DFT results

| compound | space group | system | functional | remark | result |
|---|---|---|---|---|---|
| rhombohedral TiAlN2 | R-3m | - | TM | doubtful: it includes the strain energy of another functional's geometry | enthalpy of formation -1.48 eV atom⁻¹ |
| monoclinic Mn3As | P21/m | lead replacing arsenic (Pb(As)), 1 in 8 | r2SCAN+rVV10 | - | maximum site-projected spin moment 4.211 Bohr magnetons |
| orthorhombic K2Pd3Te4(001) slab | Fmmm | 6.7 Å film | DFT-r2SCAN | - | E_vac − E_VBM 3.63 eV |
| trigonal CoAl5 | P-3m1 | gallium replacing aluminum (Ga(Al)) (site 2 of 3), 1 in 20 | DFT-HSE06 | doubtful: it includes the strain energy of another functional's geometry | substitution energy 0.26 eV |